Computed values

compound	case	method	reaction-induced change in the cell's outward surface dipole, with any gaseous byproduct removed, relative to the surface before the step [e Å]
α-cristobalite SiO₂(101) with a single-silanol surface concentration of 4.9 × 10¹⁴ cm⁻²	reaction O-Si(SiCl3)Cl2* + Me2NNH2 → O-Si(SiCl3)Cl(NHNMe2)* + HCl (co-reactant's ligand exchange; following O-H* + Si2Cl6 → O-Si(SiCl3)Cl2* + HCl; the grafted Si is bonded to one O of the surface; SiCl3 = trichlorosilyl), slab area 1.63 nm² per cell	r²SCAN+rVV10	0.20